Calculated properties

Sb2SeTe2 (R3m) / MACE-MPA-0+D3(BJ) (machine-learned potential) / E_form -0.19 eV/atom